Relaxed structures from a DFT study of the reaction ZnEt2 → ZnEt* + Et* (dissociative adsorption) on monolayer h-BN

They can include metastable forms, forms that only their symmetry keeps from distorting, and reference structures, such as a clean host or a free molecule. Many lattices were held, and may come from another functional. Learned potentials proposed many of the starting structures, and made any amorphous part.

A slab (25 B, 4 C, 10 H, 25 N and 1 Zn atoms), relaxed in r2SCAN+rVV10 with the first atom held:
65
Lattice="12.5026 0 0 -6.2513 10.8276 0 0 0 17.5" pbc="T T F"
B 0 1.444 6.028
N 1.251 0.723 6.036
N 3.752 0.723 6.038
N 6.252 0.723 6.03
N 8.753 0.723 6.018
N 11.253 0.723 6.012
B 2.502 1.445 6.036
B 5.002 1.445 6.034
B 7.503 1.445 6.026
B 10.002 1.445 6.011
N 0.001 2.888 6.035
N 2.501 2.889 6.028
N 5.002 2.888 6.028
N 7.503 2.888 6.028
N 10.003 2.888 6.002
B -1.251 3.61 6.02
B 1.252 3.611 6.02
B 3.752 3.611 6.016
B 6.252 3.61 6.027
B 8.753 3.61 6.018
N -1.249 5.054 6.023
N 1.251 5.054 5.992
N 3.752 5.054 5.994
N 6.252 5.054 6.024
N 8.753 5.054 6.027
B -2.5 5.776 6.024
B 0.001 5.776 6.003
B 2.501 5.777 5.986
B 5.002 5.776 6.009
B 7.502 5.776 6.029
N -2.499 7.22 6.024
N 0.001 7.219 5.998
N 2.501 7.219 5.976
N 5.002 7.219 6.009
N 7.502 7.219 6.03
B -3.75 7.941 6.03
B -1.249 7.941 6.018
B 1.252 7.941 5.994
B 3.751 7.941 5.997
B 6.252 7.941 6.024
N -3.75 9.385 6.032
N -1.249 9.385 6.028
N 1.251 9.385 6.01
N 3.752 9.385 6.009
N 6.252 9.385 6.026
B -5 10.106 6.032
B -2.499 10.107 6.034
B 0.001 10.107 6.024
B 2.502 10.107 6.013
B 5.002 10.106 6.017
H 2.64 4.594 8.506
H 11.118 1.693 8.595
H 0.994 6.562 8.637
H 10.239 3.15 9.037
H 2.623 7.033 9.109
C 10.706 2.247 9.444
C 1.779 6.387 9.38
C 2.184 4.909 9.451
H 9.903 1.633 9.868
Zn 0.731 3.713 9.89
H 2.965 4.774 10.211
H 1.394 6.748 10.338
C -0.716 2.574 10.478
H -0.277 1.646 10.867
H -1.168 3.068 11.349

A slab (25 B, 4 C, 10 H, 25 N and 1 Zn atoms), relaxed in r2SCAN+rVV10 with the first atom held:
65
Lattice="12.5026 0 0 -6.2513 10.8276 0 0 0 17.5" pbc="T T F"
B 0 1.444 6.028
N 6.251 0.736 5.788
N 8.752 0.737 5.771
B 4.999 1.46 5.844
B 7.497 1.458 5.787
B 9.994 1.456 5.834
N 7.5 2.902 5.817
N 2.499 7.233 5.847
B 3.747 7.95 5.824
B -1.247 7.953 5.831
B 1.25 7.952 5.819
B 6.248 7.951 5.848
N -1.251 9.398 5.801
N 1.25 9.399 5.772
N 3.751 9.399 5.783
N 6.25 9.4 5.846
B -2.501 10.125 5.836
B -0.001 10.12 5.782
B 2.498 10.118 5.768
B 5 10.113 5.814
N 3.75 0.738 5.871
N 11.252 0.738 5.853
N 5.001 2.901 5.876
N 9.998 2.901 5.902
B 6.244 3.623 5.852
B 8.742 3.627 5.856
N 6.249 5.067 5.878
N 8.751 5.067 5.877
B -2.499 5.788 5.906
B 4.991 5.784 5.915
B 7.496 5.789 5.865
N -2.501 7.231 5.858
N 0 7.231 5.853
N 4.999 7.233 5.861
N 7.5 7.233 5.859
B -3.751 7.955 5.85
N -3.752 9.4 5.855
B -5 10.122 5.891
N 1.248 0.739 6.006
B 2.511 1.483 6.021
B 3.741 3.613 6.02
N -1.251 5.064 6.013
N 3.75 5.067 6.017
B 0.024 5.786 6.001
B 2.486 5.786 5.996
B -1.268 3.632 6.067
N 1.25 5.087 6.141
N 2.519 2.891 6.177
N -0.048 2.874 6.398
B 1.315 3.67 6.715
Zn -0.547 2.351 8.262
C 1.465 3.789 8.372
H 2.484 4.147 8.569
H 0.637 5.754 8.736
H 4.018 10.598 8.674
H 9.156 1.116 8.881
H 1.488 2.789 8.869
H -0.58 4.522 8.889
C 0.489 4.73 9.09
C 9.962 0.558 9.368
C 11.132 1.465 9.759
H 9.531 0.065 10.247
H 0.601 4.723 10.178
H 11.915 0.89 10.266
H 10.81 2.236 10.467

A slab (25 B, 4 C, 10 H, 25 N and 1 Zn atoms), relaxed in r2SCAN+rVV10 with the first atom held:
65
Lattice="12.5026 0 0 -6.2513 10.8276 0 0 0 17.5" pbc="T T F"
B 0 1.444 6.028
N 1.25 0.723 6.022
N 3.751 0.723 6.029
N 6.251 0.723 6.04
N 8.752 0.724 6.043
N 11.252 0.723 6.038
B 2.501 1.445 6.018
B 5.001 1.445 6.033
B 7.501 1.445 6.04
B 10.002 1.445 6.036
N -0.001 2.889 6.024
N 2.501 2.888 6.002
N 5.001 2.889 6.029
N 7.502 2.889 6.036
N 10.002 2.889 6.025
B -1.252 3.612 6.013
B 1.252 3.609 6.018
B 3.751 3.61 6.019
B 6.251 3.611 6.034
B 8.751 3.611 6.027
N -1.25 5.055 5.995
N 1.25 5.054 6.031
N 3.751 5.054 6.025
N 6.251 5.055 6.035
N 8.752 5.055 6.02
B -2.501 5.777 6.009
B -0.001 5.777 6.011
B 2.502 5.777 6.031
B 5.001 5.776 6.036
B 7.502 5.776 6.031
N -2.5 7.22 6.011
N 0 7.22 6.014
N 2.5 7.22 6.037
N 5.001 7.22 6.043
N 7.502 7.22 6.035
B -3.75 7.941 6.028
B -1.251 7.942 6.018
B 1.25 7.942 6.031
B 3.751 7.942 6.043
B 6.252 7.941 6.041
N -3.751 9.385 6.034
N -1.25 9.385 6.03
N 1.25 9.385 6.039
N 3.751 9.385 6.045
N 6.251 9.385 6.041
B -5.001 10.107 6.034
B -2.501 10.107 6.033
B 0 10.107 6.037
B 2.501 10.107 6.044
B 5.001 10.107 6.043
H 1.496 1.944 8.587
H 2.82 4.166 8.622
H -2.431 4.407 8.585
H -0.999 6.552 8.574
C 1.48 2.633 9.441
H 3.663 2.852 9.438
Zn -0.164 3.653 9.371
C -1.793 4.695 9.43
C -1.578 6.214 9.439
H -2.526 6.766 9.422
C 2.761 3.476 9.469
H 1.44 1.991 10.331
H -2.348 4.394 10.329
H -1.033 6.539 10.33
H 2.823 4.084 10.377

A slab (25 B, 4 C, 10 H, 25 N and 1 Zn atoms), relaxed in r2SCAN+rVV10 with the first atom held:
65
Lattice="12.5026 0 0 -6.2513 10.8276 0 0 0 17.5" pbc="T T F"
B 0 1.444 6.028
N 1.249 0.723 6.019
N 11.252 0.724 6.049
B 2.5 1.445 6.03
B 10 1.446 6.035
N -0.002 2.889 6.028
N 2.499 2.889 6.022
N 10 2.888 6.001
B -1.255 3.611 6.017
B 1.251 3.611 6.029
B 8.75 3.61 6.036
N -1.252 5.054 6.035
N 1.249 5.054 6.043
N 8.75 5.054 6.044
B -2.503 5.776 6.047
B -0.002 5.776 6.047
B -5.003 10.107 6.046
N 3.749 0.723 6.053
N 6.25 0.724 6.071
N 8.751 0.724 6.061
B 5 1.445 6.064
B 7.5 1.446 6.064
N 4.999 2.888 6.065
N 7.5 2.889 6.058
B 3.749 3.61 6.052
B 6.25 3.611 6.067
N 3.749 5.054 6.062
N 6.25 5.055 6.07
B 2.5 5.776 6.058
B 5 5.776 6.071
B 7.5 5.776 6.062
N -2.502 7.22 6.062
N -0.002 7.219 6.065
N 2.499 7.22 6.071
N 4.999 7.22 6.075
N 7.5 7.221 6.069
B -3.752 7.942 6.065
B -1.252 7.942 6.067
B 1.249 7.942 6.071
B 3.749 7.941 6.075
B 6.25 7.941 6.07
N -3.752 9.385 6.059
N -1.251 9.385 6.07
N 1.249 9.386 6.076
N 3.749 9.385 6.073
N 6.25 9.385 6.062
B -2.502 10.107 6.061
B -0.001 10.108 6.074
B 2.5 10.108 6.072
B 5 10.106 6.062
H 1.524 1.741 8.588
H 2.111 4.261 8.634
H 9.907 4.287 8.708
H 9.446 2.605 8.824
Zn -0.597 2.877 9.292
C 10.037 3.385 9.321
C 1.272 2.395 9.432
H 3.287 3.262 9.482
C 2.239 3.585 9.486
H 1.4 1.774 10.329
H 2.091 4.184 10.389
C 9.499 3.63 10.737
H 8.448 3.939 10.726
H -2.446 4.416 11.256
H 9.563 2.731 11.357

A slab (25 B, 4 C, 10 H, 25 N and 1 Zn atoms), relaxed in r2SCAN+rVV10 with the first atom held:
65
Lattice="12.5026 0 0 -6.2513 10.8276 0 0 0 17.5" pbc="T T F"
B 0 1.444 6.028
N 1.249 0.724 6.008
N 3.749 0.724 6.037
N 11.251 0.725 6.048
B 2.5 1.447 6.019
B 4.999 1.446 6.05
B 10 1.448 6.036
N -0.001 2.89 6.044
N 2.5 2.891 6.009
N 5 2.89 6.049
N 10.001 2.89 6.005
B -1.254 3.613 6.025
B 1.253 3.613 6.035
B 3.75 3.612 6.04
B 8.751 3.612 6.034
N -1.251 5.056 6.027
N 8.751 5.056 6.042
B -2.502 5.778 6.042
B -5.002 10.108 6.038
N 6.25 0.726 6.062
N 8.751 0.726 6.058
B 7.5 1.448 6.057
N 7.501 2.891 6.05
B 6.251 3.612 6.056
N 1.25 5.055 6.06
N 3.75 5.055 6.063
N 6.251 5.056 6.063
B -0.001 5.778 6.053
B 2.501 5.778 6.067
B 5.001 5.777 6.069
B 7.502 5.778 6.058
N -2.5 7.221 6.059
N -0.001 7.221 6.069
N 2.499 7.221 6.077
N 5.001 7.221 6.075
N 7.502 7.222 6.064
B -3.751 7.943 6.061
B -1.251 7.943 6.065
B 1.249 7.944 6.075
B 3.75 7.942 6.076
B 6.251 7.943 6.067
N -3.752 9.387 6.052
N -1.251 9.387 6.065
N 1.25 9.388 6.075
N 3.75 9.386 6.071
N 6.25 9.387 6.058
B -2.501 10.109 6.052
B -0.001 10.11 6.069
B 2.5 10.109 6.07
B 5 10.107 6.059
H 1.746 1.159 8.734
H -2.012 4.402 8.703
H 2.364 2.789 8.861
H 9.862 2.778 8.856
Zn -0.137 2.777 9.168
C 1.665 2.081 9.324
C -1.936 3.488 9.306
H 3.101 1.414 10.843
C 2.08 1.808 10.776
C 10.161 3.783 10.756
H 9.142 4.182 10.824
H -1.68 4.519 11.223
H 1.423 1.077 11.257
H 2.048 2.715 11.387
H 10.195 2.885 11.38

A slab (25 B, 4 C, 10 H, 25 N and 1 Zn atoms), relaxed in r2SCAN+rVV10 with the first atom held:
65
Lattice="12.5026 0 0 -6.2513 10.8276 0 0 0 17.5" pbc="T T F"
B 0 1.444 6.028
N 1.25 0.725 6.048
N 3.751 0.724 6.05
N 6.252 0.724 6.047
N 8.752 0.724 6.027
N 11.253 0.724 6.014
B 2.502 1.446 6.038
B 5.002 1.446 6.045
B 7.502 1.446 6.035
B 10.002 1.446 6.012
N 0.001 2.89 6.034
N 2.502 2.889 6.015
N 5.002 2.889 6.036
N 7.502 2.89 6.032
N 10.003 2.889 6.003
B -1.252 3.611 6.027
B 1.253 3.613 6.02
B 3.752 3.611 6.027
B 6.252 3.612 6.041
B 8.752 3.611 6.026
N 1.251 5.055 6.016
N 3.751 5.055 6.034
N 6.252 5.055 6.047
N 8.753 5.055 6.043
B 0.002 5.777 6.041
B 2.502 5.777 6.032
B 5.002 5.777 6.047
N 2.501 7.22 6.042
B 3.751 7.942 6.046
N 3.751 9.386 6.039
B 2.501 10.108 6.04
B 5.001 10.107 6.035
N -1.25 5.054 6.051
B -2.501 5.777 6.054
B 7.502 5.777 6.052
N -2.5 7.22 6.064
N 0.001 7.22 6.056
N 5.002 7.221 6.052
N 7.502 7.221 6.06
B -3.75 7.942 6.064
B -1.249 7.942 6.064
B 1.252 7.943 6.05
B 6.252 7.942 6.056
N -3.75 9.386 6.064
N -1.25 9.386 6.064
N 1.251 9.386 6.051
N 6.252 9.386 6.052
B -5.001 10.108 6.057
B -2.5 10.108 6.061
B 0.001 10.108 6.055
H 10.752 1.726 8.573
H 2.402 3.902 8.561
H 9.653 4.061 8.634
H 1.167 6.148 8.665
Zn 0.082 3.271 9.336
C 10.856 2.405 9.428
C 1.787 4.185 9.423
H 8.706 2.847 9.49
C 9.669 3.374 9.487
C 1.687 5.712 9.523
H 2.676 6.185 9.573
H 10.852 1.759 10.315
H 2.318 3.792 10.301
H 9.697 3.994 10.389
H 1.139 6.026 10.418

A slab (25 B, 4 C, 10 H, 25 N and 1 Zn atoms), relaxed in r2SCAN+rVV10 with the first atom held:
65
Lattice="12.5026 0 0 -6.2513 10.8276 0 0 0 17.5" pbc="T T F"
B 0 1.444 6.028
N 6.252 0.738 5.749
N 8.753 0.739 5.723
B 7.498 1.46 5.737
N 1.25 9.401 5.747
B 2.499 10.119 5.738
B 4.999 1.462 5.806
B 9.995 1.456 5.797
N 5.001 2.902 5.824
N 7.501 2.904 5.765
N 10.001 2.904 5.85
B 6.244 3.625 5.798
B 8.744 3.629 5.809
N 6.25 5.069 5.828
N 8.752 5.069 5.846
B 7.497 5.791 5.833
N 0.001 7.234 5.848
N 2.499 7.236 5.821
N 5 7.234 5.826
N 7.501 7.235 5.842
B -3.751 7.957 5.843
B -1.246 7.955 5.823
B 1.251 7.955 5.803
B 3.747 7.951 5.797
B 6.248 7.953 5.832
N -1.251 9.4 5.787
N 3.751 9.4 5.765
N 6.251 9.401 5.846
B -2.5 10.127 5.826
B 0 10.122 5.756
B 5 10.114 5.81
N 3.75 0.74 5.852
N 11.252 0.738 5.852
N 3.749 5.069 5.942
B -2.499 5.792 5.891
B 4.991 5.785 5.858
N -2.5 7.234 5.851
N -3.752 9.402 5.853
B -5 10.124 5.894
N 1.249 0.74 6.009
B 2.512 1.484 6.009
B -1.264 3.635 6.025
B 3.741 3.616 5.967
N -1.25 5.068 6.003
B 0.026 5.79 6.002
B 2.487 5.788 5.963
N 1.253 5.092 6.144
N 2.521 2.896 6.15
N -0.05 2.876 6.368
B 1.315 3.665 6.694
Zn -0.724 2.505 8.231
C 1.388 3.715 8.352
H 8.785 1.724 8.632
H 9.7 0.223 8.691
H 3.519 3.942 8.675
H 0.479 4.229 8.749
H 2.625 5.465 8.671
H 1.386 2.674 8.756
C 2.585 4.419 8.988
C 9.444 1.12 9.263
C 10.689 1.897 9.696
H 8.857 0.797 10.13
H 2.551 4.401 10.081
H 11.326 1.287 10.346
H 10.412 2.781 10.281

A slab (25 B, 4 C, 10 H, 25 N and 1 Zn atoms), relaxed in r2SCAN+rVV10 with the first atom held:
65
Lattice="12.5026 0 0 -6.2513 10.8276 0 0 0 17.5" pbc="T T F"
B 0 1.444 6.028
N 6.253 0.74 5.749
N 8.753 0.74 5.739
B 7.499 1.462 5.744
N 3.751 0.741 5.825
B 5 1.464 5.796
B 9.996 1.457 5.803
N 5.002 2.904 5.826
N 7.503 2.906 5.763
N 10.004 2.905 5.83
B 6.246 3.627 5.803
B 8.746 3.631 5.793
N 6.251 5.07 5.84
N 8.753 5.07 5.824
B 7.498 5.792 5.826
N -2.499 7.235 5.828
N 0.002 7.236 5.839
N 2.501 7.237 5.842
N 7.502 7.236 5.833
B -3.75 7.958 5.823
B -1.245 7.956 5.808
B 1.252 7.956 5.81
B 3.748 7.952 5.82
B 6.249 7.954 5.837
N -3.751 9.403 5.828
N -1.25 9.402 5.773
N 1.251 9.402 5.756
N 3.751 9.401 5.783
N 6.251 9.402 5.844
B -2.499 10.128 5.802
B 0.001 10.124 5.755
B 2.5 10.12 5.754
B 5 10.114 5.821
N 11.251 0.738 5.865
B -2.498 5.793 5.866
B 4.993 5.787 5.89
N 5.001 7.235 5.851
B -5 10.126 5.872
N 1.248 0.742 5.975
B 2.511 1.485 5.969
B -1.262 3.636 6.003
B 3.742 3.617 5.97
N -1.248 5.068 5.976
N 3.751 5.071 5.99
B 0.027 5.791 5.986
B 2.487 5.79 5.985
N 2.518 2.896 6.11
N 1.251 5.092 6.136
N -0.047 2.877 6.368
B 1.322 3.663 6.682
Zn -0.747 2.646 8.228
C 1.49 3.744 8.336
H 2.292 4.466 8.544
H 2.817 2.082 8.729
H 8.688 2.385 8.664
H 9.344 0.758 8.79
H 1.153 1.595 8.837
H 0.615 4.245 8.817
C 1.837 2.437 9.06
C 9.241 1.709 9.322
C 10.599 2.29 9.725
H 1.856 2.535 10.149
H 8.612 1.523 10.2
H 10.473 3.231 10.271
H 11.131 1.61 10.399

A slab (25 B, 4 C, 10 H, 25 N and 1 Zn atoms), relaxed in r2SCAN+rVV10 with the first atom held:
65
Lattice="12.5026 0 0 -6.2513 10.8276 0 0 0 17.5" pbc="T T F"
B 0 1.444 6.028
N 8.752 0.739 5.74
N 6.251 0.739 5.766
B 4.999 1.462 5.822
B 7.497 1.461 5.753
B 9.995 1.457 5.807
N 5 2.903 5.841
N 7.5 2.905 5.776
B 6.243 3.626 5.812
B 8.742 3.63 5.822
N 6.249 5.069 5.84
B 7.496 5.791 5.841
N 2.498 7.236 5.841
N 4.999 7.234 5.838
N 7.5 7.235 5.847
B -3.751 7.957 5.849
B -1.247 7.955 5.838
B 1.25 7.955 5.824
B 3.746 7.951 5.811
B 6.248 7.953 5.838
N -1.251 9.4 5.8
N 1.25 9.402 5.769
N 3.75 9.4 5.774
N 6.25 9.401 5.846
B -2.501 10.127 5.835
B -0.001 10.122 5.774
B 2.498 10.119 5.754
B 4.999 10.113 5.812
N 3.75 0.74 5.863
N 11.251 0.738 5.851
N 10 2.904 5.865
N 8.751 5.069 5.855
B -2.499 5.791 5.904
B 4.99 5.786 5.874
N -2.501 7.233 5.862
N 0 7.234 5.867
N -3.752 9.402 5.858
B -5 10.124 5.895
N 1.248 0.74 6.009
B 2.512 1.485 6.019
B -1.266 3.635 6.043
B 3.74 3.616 5.986
N -1.251 5.068 6.021
N 3.749 5.069 5.962
B 0.025 5.79 6.023
B 2.486 5.787 5.985
N 2.52 2.895 6.168
N 1.252 5.091 6.165
N -0.052 2.873 6.382
B 1.313 3.663 6.714
Zn -0.714 2.427 8.232
C 1.382 3.707 8.371
H 9.067 0.925 8.626
H 3.509 3.967 8.698
H 2.593 5.476 8.692
H 1.398 2.665 8.77
H 0.463 4.201 8.768
H 4.098 10.567 8.831
C 2.568 4.429 9.009
C 9.836 0.573 9.32
C 10.804 1.692 9.712
H 2.533 4.412 10.102
H 9.321 0.168 10.198
H 10.269 2.517 10.197
H 11.542 1.336 10.439

A slab (25 B, 4 C, 10 H, 25 N and 1 Zn atoms), relaxed in r2SCAN+rVV10 with the first atom held:
65
Lattice="12.5026 0 0 -6.2513 10.8276 0 0 0 17.5" pbc="T T F"
B 0 1.444 6.028
N 6.251 0.736 5.794
N 8.751 0.737 5.783
B 4.998 1.46 5.845
B 7.496 1.459 5.792
B 9.994 1.456 5.837
N 7.499 2.902 5.817
B -1.248 7.953 5.841
B 1.25 7.952 5.829
B 3.746 7.95 5.835
N -1.252 9.398 5.81
N 1.249 9.399 5.783
N 3.75 9.399 5.793
B -2.502 10.125 5.844
B -0.002 10.12 5.791
B 2.498 10.117 5.779
B 4.999 10.114 5.824
N 3.749 0.738 5.874
N 11.252 0.738 5.855
N 5 2.901 5.874
N 9.998 2.902 5.901
B 6.243 3.623 5.851
B 8.742 3.627 5.857
N 6.248 5.067 5.882
N 8.75 5.067 5.88
B -2.5 5.789 5.911
B 4.99 5.784 5.922
B 7.495 5.789 5.871
N -2.502 7.231 5.867
N -0.001 7.232 5.861
N 2.499 7.234 5.858
N 4.998 7.233 5.872
N 7.499 7.233 5.87
B -3.752 7.955 5.862
B 6.247 7.951 5.861
N -3.753 9.4 5.866
N 6.249 9.4 5.86
B -5.002 10.122 5.902
N 1.247 0.739 6.008
B 2.511 1.482 6.02
B 3.74 3.613 6.017
N -1.252 5.064 6.014
N 3.749 5.067 6.02
B 0.023 5.786 6.004
B 2.485 5.786 6.001
B -1.268 3.632 6.065
N 1.249 5.087 6.141
N 2.517 2.891 6.17
N -0.049 2.875 6.395
B 1.315 3.669 6.712
Zn -0.558 2.365 8.26
C 1.472 3.781 8.368
H 9.586 0.369 8.64
H 2.49 4.143 8.561
H 0.638 5.742 8.745
H 1.499 2.777 8.857
H -0.574 4.508 8.898
H 4.812 10.28 8.904
C 0.496 4.716 9.095
C 10.388 0.182 9.361
C 11.116 1.47 9.751
H 10.425 2.18 10.219
H 0.612 4.702 10.182
H 3.683 10.529 10.235
H -0.604 1.269 10.491
